Calculated properties

Crystal & Symmetry & Case & Theory & Remark & Result \\
\hline
m-HfO$_{2}$(-111) fluorinated to 18.3 F per nm² & - & ligand transfer F* + HBr → Br* + HF, which hands Br to a top Hf atom (originally bonded to 5 F and 3 O), 1.31 nm² slab cell & RPBE//r2SCAN+rVV10 & r2SCAN+rVV10 missed its lab check on barriers; a higher saddle may lie on the way; a lower path may exist; a surface atom is also pulled from its site; the saddle covers only part of the step; the starting site has a lower form; the surface is metastable, as it has a lower form & energy barrier from the adsorbed state -0.40 eV; E$_{TS}$ − E$_{separated}$ reactants -0.12 eV \\
bare Ir(111) & - & ordered monolayer of the phosphonic acid C7H9O3P (R-PO(OH)2 → RPO3H* + ½ H2, R = benzyl), 4.49 molecules per nm², 2 per cell & rev-vdW-DF2 & this kind of calculation missed its lab check & height of the monolayer's topmost atom above that of the uncoated surface, excluding hydrogen atoms 7.7 Å \\
reaction Ru(PhEt)(chd)* → Ru(cyclo[CH2CHCHCHCHCH])(PhEt)* + H* on Ru(10-15) precovered with 5.9 O per nm² & - & 1.69 nm² cell, PhEt: ethylbenzene, chd: 1,3-cyclohexadiene & optB88-vdW//rev-vdW-DF2 & the same calculation in rev-vdW-DF2 missed its lab check on clean surfaces' barriers; a bond is so stretched that an adsorbate may be little more than its pieces; the layer rearranges into a higher form than its reference, and a lower one may exist; the search may have missed a lower arrangement of the layer & activation barrier relative to the adsorbed reactant 0.15 eV \\
decomposition of surface-bound CH$_{3}$OH to surface-bound CH$_{2}$OH and H on Mo(110) with 5.3 coadsorbed Cl atoms per nm² & - & slab cell with a surface area of 1.12 nm² & harmonic transition-state theory on r2SCAN+rVV10//rev-vdW-DF2 & the same calculation in rev-vdW-DF2 missed its lab check on clean surfaces' barriers; the barrier may be too high, as the path starts above the reactants' lowest state; any barrier to entering the layer is left out & log10(s$_{r}$) at 300 °C, with s$_{r}$ the reactive sticking coefficient without blocking by the layer -5.3 \\
Al(CH$_{3}$)I$_{2}$* → AlI$_{2}$* + CH$_{3}$* step on Al-terminated D0₂₃ ZrAl$_{3}$(110) & - & - & optB88-vdW//rev-vdW-DF2 & the same calculation in rev-vdW-DF2 missed its lab check & activation barrier relative to the adsorbed reactant 0.09 eV; E$_{TS}$ relative to the gas-phase reactant -1.89 eV \\
rearranged form of amorphous SiO2 with F & - & one impact of a neutral 5 eV Cl atom, incident along the normal, on a line that passes 0.56 Å from F 1.4 Å below the top and 0.92 Å from Si 2.3 Å below the top, slab at 0 K, depths below the host's highest atom, negative above it & r2SCAN molecular dynamics & the total energy wasn't well conserved; one trajectory, not a mean; a learned potential made the glass & potential energy change at 124.2 fs 3.34 eV; potential energy change at 166.2 fs 3.06 eV; potential energy change at 250.2 fs 2.30 eV; potential energy change at 280.2 fs 1.44 eV; potential energy change at 304.2 fs 1.35 eV; potential energy change at 352.2 fs 1.27 eV \\
hydroxylated α-Al2O3(0001), with 15.3 bridging OH per nm² & - & band of the symmetric Al-O stretch of O bonded to three Al (mixed with the rock of CH3 bonded to Al; one mode per cell) at the reacting site after the step O-SiMe3* + AlMe3 → O-AlMe2* + SiMe4 (earlier: SiMe3(NMe2) binds at O-H and loses NMe2 as HNMe2), 1.4 nm² cell & rev-vdW-DF2 & the product may have lower forms & average length of the stretching bonds 1.816 Å \\
In-Zn-O in the amorphous phase (In:Zn at. ratio 1:2) & - & Zn atom (bonded to 4 O; 2.83 Å from the defect) at an O vacancy holding two H (charge +2; as one H on metal and a hydroxyl; the missing O was bonded to 1 In and 3 Zn; nearest metals Zn at 1.9 Å, Zn at 2.0 Å, In at 2.2 Å, Zn at 2.2 Å and Zn at 2.8 Å) & HSE06 on r2SCAN geometries & such values missed their lab check; a learned potential made the glass & C_Q(⁶⁷Zn) 31.0 MHz \\
fluorinated ZnO(10-10) in the wurtzite structure, 11.9×10¹⁴ F/cm² & - & ligand transfer F* + SiBr(CH3)3 → Br* + SiF(CH3)3, which hands Br to a top Zn atom (originally bonded to 4 F and 1 O), 1.34 nm² slab cell & r2SCAN+rVV10 & not checked against measurements; the surface is metastable, as it has a lower form & lowest bound-state energy found, referenced to the separated reactants -2.02 eV; ΔE (most strongly bound state found → separated products) 0.83 eV \\
Ge-Si bond breaking by F⁻(aq) in SiGe modeled as a Ge(SiH$_{3}$)(OH)F-SiH$_{3}$ cluster & - & 3 added explicit waters, c(etchant) = 1 mol/L, along the associative path & LC-ωPBE-D3(BJ)/SMD//B3LYP-D4 & this method missed its lab check; the change with temperature is unreliable; B3LYP-D4 and ωB97M-V disagree, so the saddle may be misplaced; ωB97M-V's barriers for Ge and SiGe are far above those from measured etch rates & log10 of the pseudo-first-order Eyring rate constant per bond in s⁻¹ at 80 °C and 1 mol/L etchant -10.6 \\
monoclinic ZrO2 & P21/c & F on O's site next to Hf on Zr's site, charge 0, spin 1/2, on the O site with 3 Zr at a mean 2.09 Å, about C1 symmetry, nucleus: Zr with 6 O at 2.12 to 2.26 Å and 1 F at 2.23 Å, with the most spin & r2SCAN on HSE06 geometries & - & Voronoi spin population of the atom 0.341 electrons \\
an As dangling bond (backed by one As, one Ga and one In) with added S near the interface of Al2O3 on As-terminated In0.5Ga0.5As(001) & - & 0.9 Å into the In0.5Ga0.5As from interface 1, the upper As-terminated (001) face of In0.5Ga0.5As against Al2O3 & HSE06 hybrid DFT & one site in one model; the carrier is trapped on other atoms nearby; the site was built around H, so may be tight; a lower structure may be missing; the passivant also bonds to other atoms; includes a wider rearrangement of the stack; not checked against measurements & binding energy of S relative to a free S atom (positive if bound), charge state 0 before and after binding 3.28 eV \\
a-Al$_{2}$O$_{3}$ on a-In$_{3}$GaZn$_{2}$O$_{8}$ & - & O atom (bonded to 1 H at 0.98 Å, 1 Ga at 1.97 Å, 1 Zn at 2.02 Å and 1 In at 2.42 Å; bonded to the added H; 1.6 Å into the amorphous In3GaZn2O8 from the interface) at an In vacancy with added H (charge +1; spin moment 1 μB; 1.6 Å into the amorphous In3GaZn2O8 from the interface) in a stack & HSE06 ΔSCF & atoms' shifts narrowly missed their lab check; one small model of the interface; the mean of any spin-split line; the passivant doesn't stay bonded at the defect & O 1s core-level shift relative to the same atom in the defect-free structure 2.36 eV \\
diamond cubic Si & Fd-3m & bismuth on a lattice site next to a native silicon interstitial (Bi$_\text{Si}$–Si$_\text{i}$), M$_{tot}$ = 0 μ_B at q = +1, M$_{tot}$ = 1 μ_B at q = 0, metastable state at q = +1 & HISS & it has rearranged away from the named sites; this method missed its lab check & transition level ε(+1/0) measured from the VBM 0.44 eV; transition level ε(+1/0) measured down from the CBM 0.97 eV \\
reaction cyclo[CH2CH2CH2CHCHCH]* → chd* + H* on Si-terminated hexagonal MoSi2(10-11) & - & chd: 1,3-cyclohexadiene & rev-vdW-DF2 & not checked against measurements & reaction energy E$_{rxn}$, non-interacting separate adsorbates -0.16 eV \\
clean AlAs(001)-c(4×4)β & - & reaction PH3(g) → PH2* + H* (dissociative adsorption) at the two atoms of one dimer (bare As and bare As), central dimer of the block, 1.28 nm² supercell & r2SCAN+rVV10 & other bonds change too & ZPE correction to the reaction energy, separated reactants to product 0.02 eV \\
Co(CO)3(NO) adsorbed on Co/Si-terminated CoSi(100) precovered with 13.7 Si per nm² & - & 1.17 nm² cell & rev-vdW-DF2 & an adsorbed state may be short-lived & shortest adsorbate-to-substrate Co–Si bond distance 2.39 Å; shortest adsorbate-to-substrate N–Si bond distance 1.77 Å; shortest adsorbate-to-substrate O–Si bond distance 1.72 Å; longest intra-adsorbate Co-C bond length 1.82 Å; C–O bond distance in the adsorbate 1.15 Å; Co–N bond distance in the adsorbate 2.01 Å \\
wurtzite BeO & P6$_{3}$mc & interstitial argon (Ar$_\text{i}$), in the energetically most favorable arrangement on its migration route & r2SCAN meta-GGA & a rival form or path lies close; not checked against measurements & algebraically smallest eigenvalue of P$_{ij}$, the elastic dipole tensor, in the 0 charge state (positive if the crystal expands) 24.2 eV; intermediate eigenvalue of the elastic dipole tensor in charge state 0 (positive for lattice expansion) 24.2 eV; largest eigenvalue of the defect force-dipole tensor at charge 0 (positive when the defect expands the lattice) 48.3 eV \\
reaction Rh(cod)(Cp)* → Rh(cyclo[CCHCHCHCH])(cod)* + H* on Rh(211) precovered with 7.9 NH per nm² & - & 1.78 nm² cell, cod: 1,5-cyclooctadiene & harmonic transition-state theory on rev-vdW-DF2 & this method missed its lab check on clean surfaces' barriers; may be too fast, as any rise to the separated fragments isn't counted & log10 of the forward rate constant in s⁻¹ at 200 °C 3.6; log10 of the forward rate constant in s⁻¹ at 300 °C 5.2; log10 of the forward rate constant in s⁻¹ at 400 °C 6.3; log10(s$_{r}$) at 300 °C, with s$_{r}$ the reactive sticking coefficient without blocking by the layer -4.3 \\
Si0.5Ge0.5(100)-(2×1), with one H on each dimer atom & - & Cl atom (in Cl5Si2; bonded to Si; one of 5 alike) of the adsorbed product of the step Si-H* + Si2Cl6 → Si-Si(SiCl3)Cl2* + HCl (SiCl3 = trichlorosilyl), coverage 0.82 per nm² & r2SCAN+rVV10 & one random arrangement of the alloy; the product may have lower forms & d(Cl–Si) 2.03 Å; height h above the top non-H atom of the adsorbate-free slab 5.6 Å \\
In-Ga-Zn oxide (amorphous, 3:1:2 metal atomic ratio) & - & In atom (bonded to 6 O; 2.61 Å from the defect) at interstitial H (charge -1; as a hydroxyl; nearest metals Ga at 2.3 Å, In at 2.6 Å, In at 2.8 Å, In at 2.8 Å and Ga at 3.0 Å) & HSE06 on r2SCAN geometries & such values missed their lab check, which had only other elements; a learned potential made the glass; it may ionize in a larger cell; metals trap two of the electrons, and in HSE06 such forms are almost never as stable as charge +1 & C_Q(¹¹⁵In) 160 MHz \\
Aurivillius-phase SrBi$_{2}$Ta$_{2}$O$_{9}$ & Cmc2$_{1}$ & interstitial manganese (Mn$_\text{i}$), optimal growth conditions for doping, Mn at -2.02 eV on a chemical-potential scale where the pure element is 0 & r2SCAN with HSE06 band edges & a lower state may be missing; not checked against measurements & ΔE$_{f}$(q = +6) with the Fermi energy at the VBM -9.37 eV; ΔE$_{f}$(q = +5) with the Fermi energy at the VBM -8.66 eV; ΔE$_{f}$(q = +4) with the Fermi energy at the VBM -7.69 eV; ΔE$_{f}$(q = +3) with the Fermi energy at the VBM -5.97 eV; ΔE$_{f}$(q = +2) with the Fermi energy at the VBM -3.32 eV; ΔE$_{f}$(q = +1) with the Fermi energy at the VBM 0.05 eV \\
orthorhombic TiSi & Pnma & ruthenium impurity atoms dissolved, chemical potentials bounded by the elemental phases or spontaneous vacancy formation, competing compounds not considered & r2SCAN meta-GGA & not checked against measurements & activation energy for interstitial diffusion at equilibrium under Ti-rich conditions, referenced to the most stable site 4.72 eV; activation energy for interstitial diffusion at equilibrium under Si-rich conditions, referenced to the most stable site 4.73 eV \\
a-SiC:H with 42 at.% H (modeled as Si$_{40}$C$_{44}$H$_{60}$) & - & reaction Si-Si + H2S → Si-SH + H-Si of one molecule with one Si-Si bond, at a representative 2.39 Å Si–Si bond, attacked Si coordinated by 1 H, 2 C and 1 Si, leaving Si by 2 C and 2 Si at 95°, 115° and 130° to the bond & PBE0-D3(BJ) on r2SCAN+rVV10 geometries & barely checked against measurements; the glass is a bond-switching model; other bonds change too; probably about 0.2 eV too low, to judge by coupled cluster on molecules & ΔE‡ (relative to the separated gas molecule and glass) 2.80 eV; activation energy relative to the molecule's lowest-energy state next to the bond 2.67 eV \\